We ran PBEsol + SOC + Landauer transport on the bcc Mo(110)/CsCl-type IrAl(110) interface (listed from the bottom up, matched at 4:2 surface cells, strained by up to 2.6%, close-packed rows parallel) (remark: the same calculation in r2SCAN missed its lab check on sharp joins of pure metals; an idealized interface) and found that its areal resistance is 7.07 fΩ m², its electron reflection coefficient R (mean), bottom Mo side incidence is 91.2 %, its mean electron reflection probability, upper IrAl side is 63.8 % and its Landauer G/A is 0.1097 ×10¹⁵ S/m².